crystal	symmetry	theory	result
Cd2PtPuO6	C2/m, monoclinic	r²SCAN	magnetization M 0.00 μ_B/atom
D019 MoRh3	P63/mmc	r²SCAN	ρλ along the worst axis 9.75 ×10⁻¹⁶ Ω m²
Ba3Cu4Si2	C2/m	r²SCAN	imaginary part of the interband dielectric function at 0.5 eV 46; imaginary part of the interband dielectric function at 0.75 eV 25; imaginary part of the interband dielectric function at 1 eV 18; imaginary part of the interband dielectric function at 1.25 eV 22; imaginary part of the interband dielectric function at 1.5 eV 18; imaginary part of the interband dielectric function at 2 eV 13
Sr2Cu7Al12	P-3, trigonal	r²SCAN	number of electrons in occupied 3d states per Cu atom 9.7; centroid of the occupied Cu 3d PDOS (E_F = 0) -3.87 eV; number of electrons in occupied 3p states per Al atom 2.4; centroid of the occupied Al 3p PDOS (E_F = 0) -3.44 eV
Rb2AgU2S6	C2/m, monoclinic	r2SCAN+rVV10	number of electrons in occupied 4p states per Rb atom 6.0; rubidium 4p band centre (filled states only, valence band top at zero) -11.45 eV; number of electrons in occupied 4d states per Ag atom 9.9; silver 4d band centre (filled states only, valence band top at zero) -3.57 eV; number of electrons in occupied 6d states per U atom 2.5; number of electrons in occupied 5f states per U atom 2.8
La2Au2In	P4/mbm, tetragonal	r²SCAN	G 24.8 GPa; elastic modulus 66.7 GPa; ν 0.35; D_calc 9.77 g cm⁻³; inverse volume compressibility 72.5 GPa; universal anisotropy index (5G_V/G_R + K_V/K_R − 6) 0.56
Sc2MgFe	P4/mmm, tetragonal	r²SCAN	D_calc 3.51 g cm⁻³
Ba6La2Ga4O15	Cc, monoclinic	r²SCAN	mean Bader atomic volume of barium 23.4 Å³; mean Bader atomic volume of lanthanum 17.5 Å³; mean Bader atomic volume of gallium 8.6 Å³; mean Bader atomic volume of oxygen 14.8 Å³